Computed values

(1 0 1) rutile stannic oxide surface (space group P4<sub>2</sub>/mnm), film 13.3 angstroms in thickness; rigid-ion Morse (force field); surface energy: 2.02 J/m²
(11-20) ScAu<sub>2</sub>Zn<sub>2</sub>Ga surface (space group P-3m1), film 8.9 angstroms in thickness; HISS (remark: doubtful: it includes the strain energy of another functional's geometry); surface energy: 1.00 J/m²
(0 1 0) Y<sub>5</sub>HfN<sub>6</sub> surface (space group C2/m), film 10.1 angstroms in thickness; r²SCAN+D3(BJ)-ATM; surface energy: 2.36 J/m²
(1 0 0) Ga<sub>5</sub>N<sub>2</sub>P<sub>3</sub> surface (space group Imm2), film 7.1 angstroms in thickness; PBEsol; surface energy: 0.79 J/m²
(1 1 0) TiV<sub>2</sub>Mo surface (space group Fm-3m), film 8.6 angstroms in thickness; r²SCAN+SOC (remark: doubtful: it includes the strain energy of another functional's geometry); surface energy: 2.41 J/m²
(1 1 0) HfTi<sub>2</sub>V<sub>2</sub>N<sub>5</sub> surface (space group I4/mmm), film 8.5 angstroms in thickness; PBEsol; surface energy: 1.31 J/m²
La8PtAu2 (space group C2/m), (110) surface, 5.0 Å film; r2SCAN; surface energy: 0.74 J/m²
(1 0 0) barium zinc oxide surface (space group Pnma), film 14.9 angstroms in thickness; HSE06; surface energy: 0.95 J/m²
(0 1 0) Zr<sub>2</sub>Co<sub>2</sub>Al surface (space group Immm), film 7.8 angstroms in thickness; HISS (remark: doubtful: it includes the strain energy of another functional's geometry); surface energy: 2.27 J/m²
Zr3Se (space group I-4), (110) surface, 7.8 Å film; HSE06 (remark: doubtful: it includes the strain energy of another functional's geometry); surface energy: 1.54 J/m²
(1 0 0) CdSnZn<sub>2</sub>Te<sub>4</sub> surface (space group I-4), film 16.3 angstroms in thickness; r²SCAN+rVV10; surface energy: 0.33 J/m²
(10-11) V<sub>4</sub>Pt surface (space group R-3m), film 3.5 angstroms in thickness; r2SCAN; surface energy: 2.62 J/m²